Simulation summary

When *CF$_{3}$C(O)O → *CF$_{3}$CO + *O over Rh(100) is calculated with harmonic transition-state theory on rev-vdW-DF2 (remark: this method missed its lab check on barriers), the log10(k$_{f}$/s⁻¹) at 200 °C is 4.9, the log10(k$_{f}$/s⁻¹) at 300 °C is 6.2, the log10(k$_{f}$/s⁻¹) at 400 °C is 7.1 and the log10 k$_{b}$ (s⁻¹ per site, unit coverages) at 300 °C is 3.7.
When gaseous MeNH2 (name: methylamine) is calculated with G0W0@ωB97X-D3(BJ)//ωB97X-D3(BJ), the binding energy of occupied level 1 counted down from the HOMO, degenerate levels counted once is 9.8 eV, the binding energy of occupied level 2 counted down from the HOMO, degenerate levels counted once is 13.6 eV, the binding energy of occupied level 3 counted down from the HOMO, degenerate levels counted once is 14.5 eV, the binding energy of occupied level 4 counted down from the HOMO, degenerate levels counted once is 15.5 eV and the binding energy of occupied level 5 counted down from the HOMO, degenerate levels counted once is 17.2 eV.
We ran hybrid DFT (HSE06) on the hydrogen-magnesium pair (H$_{\mathrm{i}}$–Mg$_{\mathrm{Ti}}$) in rutile titanium dioxide (P4$_{2}$/mnm, no. 136) (charge 0, spin 1/2, about C1 symmetry, nucleus: H with 1 O at 0.98 Å and 1 Ti at 2.37 Å, part of the defect, 3.3 Å from the atom with the most spin) (remark: this charge is never the stable one) and found that its A$_{iso}$(¹H) is 0.05 MHz, its ¹H dipolar hyperfine coupling T (A∥ = a$_{iso}$ + 2T) is 1.87 MHz and its site spin magnetisation (Voronoi-cell integration) is 0.000 electrons.
We ran HSE06 on r2SCAN geometries on a Zn atom (bonded to 4 O; 3.40 Å from the defect) at an O vacancy with one H 2.2 Å away (charge -1; as H on metal; the missing O was bonded to 1 In and 3 Zn; the metals nearest to the vacant site are Zn at 1.6 Å, In at 1.9 Å, Zn at 2.1 Å, Zn at 2.2 Å and Zn at 3.2 Å) in amorphous In-Zn oxide (In:Zn = 1:3) (remark: such values missed their lab check; a learned potential made the glass; the structure isn't a minimum in HSE06; it may ionize in a larger cell; metals trap two of the electrons, and in HSE06 such forms are almost never as stable as charge +1) and found that its nuclear quadrupole coupling constant C_Q of ⁶⁷Zn is 14.9 MHz.
We ran ωB97X-D3(BJ) on the insertion TiI4(g) + GeH2(g) → Ti(GeH2I)I3(g) (remark: a species has a lower, rearranged form) and found that its reaction entropy change ΔS at 298 K and a pressure of 1 bar is -141.0 J/(mol K) and its ΣZPE(products) − ΣZPE(reactants) is 13.3 kJ mol⁻¹.
We ran TASK on a Si vacancy near the interface of pseudomorphic Si$_{0.5}$Ge$_{0.5}$ on Si(001) (7.5 Å into the Si from interface 1, at a site bonded to 4 Si) (remark: one site in one model; the same calculation in HSE06 missed its lab check) and found that its defect effective U parameter centered on charge state +1 is 0.05 eV, its defect effective U parameter centered on charge state 0 is 0.59 eV and its defect effective U parameter centered on charge state -1 is 0.05 eV.
We ran DFT (r2SCAN) on a tantalum dopant on an aluminum site (TaAl) in α-alumina (R-3c, no. 167) (net spin 1 μB at charge +1 and 2 μB at charge 0) (remark: this method missed its lab check) and found that its (+/0) CTL above the VBM is 4.76 eV and its donor ionization energy (+/0) is 2.39 eV.
We ran RPBE on diffusion of the W vacancy along the (112)[1-10] symmetric tilt grain boundary in C11b WSi2 (remark: not checked against measurements) and found that its energy change on moving the defect from bulk WSi$_{2}$ to the boundary (negative if energetically favourable) is -0.74 eV.
When the sulfur–vacancy pair (VGe–SGe) in α-germanium (at the measured lattice, charge -1, spin 1/2, about Cs symmetry, nucleus: S with 3 Ge at 2.41 Å, part of the defect, 3.84 Å from the atom with the most spin) is calculated with DD-PBE0 on HSE06 geometries (remark: probably depends on the cell's size; sensitive to the k-mesh; the isotropic part lacks core polarization), the isotropic ³³S hyperfine constant is -0.13 MHz and the uniaxial hyperfine constant (A∥ − a)/2 of sulfur-33 is 0.45 MHz.
When the elementary step *Al(CH$_{3}$CH(CH$_{2}$)CH$_{3}$)2F → *Al(CH$_{3}$CH(CH$_{2}$)CH$_{3}$)F + *CH$_{3}$CH(CH$_{2}$)CH$_{3}$ over the Al-terminated NiAl (100) facet is calculated with rev-vdW-DF2 (remark: this method missed its lab check; the barrier may be far too high, as the top wasn't joined to the reactant; no saddle, as the path falls straight to the products), the E$_{a}$ along the proposed path (from the adsorbed reactant) is 0.26 eV and the E$_{max}$(proposed path) − E(gas-phase reactant) is -2.14 eV.
When the reaction SiCl4* → SiCl3* + Cl* on Si-terminated C54-TiSi2(111) precovered with 3.7 N(CH3)2 per nm² (1.36 nm² cell) is calculated with r2SCAN+rVV10//rev-vdW-DF2 (remark: the same calculation in rev-vdW-DF2 missed its lab check on clean surfaces' barriers; the barrier may be too high, as the path starts above the reactants' lowest state), the reaction barrier measured from the adsorbed reactant is 1.42 eV, the transition-state energy relative to the gas-phase reactant is 1.05 eV and the difference in gas-referenced transition-state energy between the covered and clean surfaces (covered − clean) is 0.69 eV.
We ran PBE0-D3(BJ)/SMD//B3LYP-D4 on the aqueous cleavage of the Ti-N bond of Ti(NH2)3-NHTi(NH2)3 (a cluster model of a nitrogen-rich nitride of Ti) by acid hydrolysis with H3O⁺ (3 further explicit waters, etchant at 1 mol/L, hydrolysis) (remark: this method missed its lab check; includes the metal's uptake of water; the metal may hold too few waters; forms with a further bridge, which can be much lower, were left out) and found that its relative Gibbs energy of the pre-reactive complex (25 °C, separated reactants as zero) is -485.7 kJ mol⁻¹, its ΔG$_{TS}$ relative to the free reactants for Ti–N bond scission at 25 °C is -443.0 kJ mol⁻¹ and its Gibbs free energy change from the separated reactants to the product complex at 25 °C is -486.0 kJ mol⁻¹.
When a primary knock-on boron atom in boron nitride (BN) (hexagonal BN structure, bonded to 3 N, 192-atom cell at 0 K, at r2SCAN+rVV10's lattice, kicked about 3° off [10-10], 59° from pointing at a bonded neighbour, on a line that passes 0.1 Å from the N atom 2.9 Å ahead, one trajectory after a recoil of 67.5 eV) is calculated with r2SCAN molecular dynamics, the E$_{kin}$ of the PKA at 2.28 fs is 60.65 eV, the E$_{kin}$ of the PKA at 3.28 fs is 58.10 eV, the E$_{kin}$ of the PKA at 4.67 fs is 52.57 eV, the E$_{kin}$ of the PKA at 6.87 fs is 17.33 eV, the E$_{kin}$ of the PKA at 10.38 fs is 4.12 eV and the E$_{kin}$ of the PKA at 15.36 fs is 2.99 eV.
When an O atom (of a hydroxyl; neighbours Ga at 2.24 Å (which has 6 O), In at 2.26 Å (5 O), In at 2.28 Å (6 O); H at 0.969 Å; 0.97 Å from the defect) at interstitial H (charge -1; as a hydroxyl; nearest metals Ga at 2.4 Å, In at 2.6 Å, In at 2.7 Å, In at 2.8 Å and In at 2.9 Å) in amorphous In-Ga oxide (In:Ga = 3:1) is calculated with HSE06 on r2SCAN geometries (remark: such values missed their lab check; a learned potential made the glass; metals trap two of the electrons, and in HSE06 such forms are almost never as stable as charge +1; includes a lasting rearrangement of the glass), the NQCC C_Q for ¹⁷O is -6.54 MHz and the quadrupolar asymmetry is 0.31.
When the tantalum-scandium pair (TaHf–ScHf) in monoclinic hafnium oxide (P2$_{1}$/c, no. 14) (charge +1, spin 1/2, about C1 symmetry, nucleus: Hf with 7 O at 2.04 to 2.21 Å, 2.14 Å from the atom with the most spin) is calculated with PBEsol on HSE06 geometries (remark: the isotropic part lacks core polarization), the isotropic hyperfine coupling constant of ¹⁷⁷Hf is -13.1 MHz and the axial part (A∥ − A$_{iso}$)/2 of the ¹⁷⁷Hf hyperfine tensor is -0.40 MHz.
We ran HSE06 on r2SCAN geometries on an O atom (bonded to 1 In and 2 Ga; 3.63 Å from the defect) at interstitial H (charge -1; as a hydroxyl; nearest metals Zn at 2.6 Å, In at 2.7 Å, Ga at 3.4 Å, Ga at 3.5 Å and Zn at 3.6 Å) in amorphous InGaZnO4 of low density (5.24 g/cm³) (remark: such values missed their lab check; a learned potential made the glass; metals trap two of the electrons, and in HSE06 such forms are almost never as stable as charge +1; includes a lasting rearrangement of the glass) and found that its NQCC C_Q for ¹⁷O is 4.73 MHz.